At the transition-state theory on HSE06-D3(BJ)//r²SCAN+rVV10 (no better than guessing on published processes) level, the initial uptake of methylsilane with no inhibitor on chlorine-terminated silicon (100) (2×1, one chlorine per dimer atom) compared to amorphous SiO2 with 4.1 OH groups per square nanometer (P_prec = 10 Pa) (remark: r2SCAN+rVV10 missed its lab check on sticking probabilities; first steps on ideal surfaces, not a film's selectivity; one patch of a glass that a learned potential made; the limits are for a further step that takes 1 s or no time; the slab has a lower form; this approach missed its lab check on selectivity; uptake on Cl-terminated Si may be too high) shows a lower limit of log10 of the uptake rate on Cl-terminated Si over that on SiO2 (400 °C) of -10.8, a lower limit of log10 of the uptake rate on Cl-terminated Si over that on SiO2 (500 °C) of -11.1, a lower limit of log10 of the uptake rate on Cl-terminated Si over that on SiO2 (600 °C) of -11.3, a upper limit of log10 of the uptake rate on Cl-terminated Si over that on SiO2 (400 °C) of -1.7, a upper limit of log10 of the uptake rate on Cl-terminated Si over that on SiO2 (500 °C) of -1.4 and a upper limit of log10 of the uptake rate on Cl-terminated Si over that on SiO2 (600 °C) of -1.2.